Simulation summary

monoclinic HfO2, complex formed by hydrogen in an interstitial position and a carbon substitutional on oxygen (H_i–C_O), at the O site with 3 Hf neighbors (average distance 2.08 Å), spin moment 0 μB in the +3 charge state and 1 μB in the +2 charge state, with the +2 charge state in a metastable structure | HISS (remark: it has rearranged away from the named sites; one charge is never the lowest (negative U); this method missed its lab check) | (+3/+2) CTL above the VBM: 5.28 eV | (+3/+2) CTL below the CBM: 1.30 eV